Computed values

The band of the bend of OH bonded to Si (mixed with the Si-O stretch of OH bonded to Si; the 2nd highest in wavenumber of 3 such; 2 modes per cell) on amorphous SiO2 surface carrying 4.1 × 10¹⁴ OH/cm² (1.5 nm² cell) was studied in r2SCAN+rVV10 (remark: not checked against measurements; one small patch, and a learned potential made the glass), where its infrared intensity per cell for polarization perpendicular to the surface equals 250 km/mol.